Computed values

| Crystal | Theory | Remark | Forward activation barrier from the adsorbed reactant [eV] | Apparent activation barrier, referenced to the gas-phase reactant [eV] |
|---|---|---|---|---|
| reaction C6H6* → cyclo[CCHCHCHCHCH]* + H* on Al-terminated Al3Ti(110) | optB88-vdW//rev-vdW-DF2 | the same calculation in rev-vdW-DF2 missed its lab check | 1.58 | 0.99 |